DFT results

- Si on C's site near the interface of SiO2 on the polar faces of 4H-SiC (model 3), 6.4 Å into the 4H-SiC from interface 1, the Si face, (0001), of 4H-SiC against SiO2, at a site bonded to 4 Si: DFT-r2SCAN (remark: one site in one model; one charge is only metastable; the same calculation in HSE06 missed its lab check) transition level above valence band of 4H-SiC (+2/+1) -0.27 eV